DFT results

| Crystal | Symmetry | System | Method | Result | measured |
|---|---|---|---|---|---|
| In₅Zr₅Nb₄N₆ | No. 156 | - | r²SCAN | ΔHf -1.11 eV atom⁻¹ | - |
| ZrPtSn | No. 216 | (111) surface plane | r²SCAN+rVV10 | specific surface energy 1.94 J/m^2 | - |
| Ba2BiInS5 | Cmc21 | - | r²SCAN+rVV10 | density 5.15 g cm⁻³; energy above the convex hull of competing phases -21 meV atom⁻¹; cohesive energy per atom 4.30 eV atom⁻¹ | density = 5.118 g/cm³ (single crystal, 293 K, X-ray density, single-crystal X-ray diffraction) |
| ZrTcN₃ | No. 63 | - | r²SCAN | modulus of rigidity (G) 134 GPa; modulus of elasticity in tension 345 GPa | - |
| Ca₂Pd | No. 189 | - | r²SCAN | total magnetic moment per atom 0.00 μB/atom | - |
| Cu3BSe3 | Pnma | (010) surface | r²SCAN+rVV10 | specific surface energy 0.46 J/m^2 | - |
| CaInP₁₂ON₂₁ | No. 11 | H interstitial | the study of a defect in DD-RSH-CAM (with r²SCAN+rVV10's lattice and size correction) | Hi donor transition level below the CBM, calculated with DD-RSH-CAM 0.68 eV; acceptor charge transition level (CTL) of the defect above EV in DD-RSH-CAM 3.63 eV; DD-RSH-CAM energy separation between the deepest defect level and the nearer of the VBM and CBM 0.68 eV; E_f(H_i⁺) at the VBM (DD-RSH-CAM, relative to H₂ gas) -2.06 eV | - |
| LaRuGaN | No. 129 | - | PBEsol | density 8.04 g cm⁻³; energy above the convex hull of competing phases 153 meV atom⁻¹; D(EF) 0.54 per eV per atom | - |